DFT results

Compound, Space group, System, Method, Theoretical band gap E_g [eV], observed
ordered Sc0.125Al0.75Ga0.125N, P3m1, +1.2% uniaxial strain parallel to [0001], DFT (r2SCAN), 2.98, -
FeGaAl, I4mm, at 2 GPa, hybrid DFT (HSE06), 0.95, -
CaMnPH, P63mc, lattice fixed to that of CaZnPH, DFT (r2SCAN), 0.00, -
Hf-Ru-Cu compound HfRu2Cu, P4/mmm, at 12 GPa, rMGGAC, 0.00, -
hcp Zr, -, -, DFT (PBEsol), 0.00, "band gap 0 eV (hexagonal, a metal, no gap)"
C6H10Cl4N4Sn, P-1, at 1.5 GPa, DD-RSH-CAM, 3.62, -
Ge3SiC4, P-6m2, -1% uniaxial strain along [11-20], evGW@r2SCAN, 2.28, -
Hf2TiNi4Ge4 (hafnium titanium nickel germanide), Immm, -, hybrid DFT (HSE06), 0.00, -
Al8C2S7O, Cm, biaxially strained by +0.75% in the (010) plane, hybrid DFT (HSE06), 3.09, -
PbGe2Si5, Pmm2, -, hybrid DFT (HSE06), 0.47, -
SrBiSeS, R3m, -, DFT (PBEsol), 0.00, -
RuMo2SiN2, P4mm, -, AM05, 0.00, -
Rb2AgHoF6 (rubidium silver holmium fluoride), I4/m, -, DFT (PBEsol), 0.87, -
VMn3Se6 (vanadium manganese selenide), R-3, biaxially strained by +1.6% in the (0001) plane, DFT (PBEsol), 0.00, -
B2Cl3I3, P-6, at 1 GPa, DD-r2SCANH, 4.79, -
Co2Ru4Ni6Cu3, C2/m, -, DFT (r2SCAN), 0.00, -